According to PW91, a (010)-oriented Ta2AsP surface in No. 44 (3.4 Å film) has an ionization energy of 4.82 eV.

At the r²SCAN level, a (010)-oriented surface of strontium tin sulfide (SrSnS3) in No. 62 (5.8 Å film) shows an electron affinity of 4.38 eV.